Computed values

K$_4$ZnO$_2$S in Cmmm was studied in r2SCAN, where its formation energy from the elements equals -1.3 eV per atom. Sr3PbSe4 in I4/mmm was studied in r²SCAN+rVV10, where its formation energy from the elements equals -2.0 eV per atom.